crystal; space group; case; method; remark; maximum zone-center phonon frequency (no LO-TO splitting) [cm-1]
GaCa3O; Pm-3m; (001) in-plane biaxial strain of +0.8%; MACE-MPA-0 (machine-learned potential); without LO-TO splitting; 279
CuNiGe3O8; Cm; -2.25% biaxial strain in the (100) plane, other dimensions held; DFT (r2SCAN); without LO-TO splitting; 781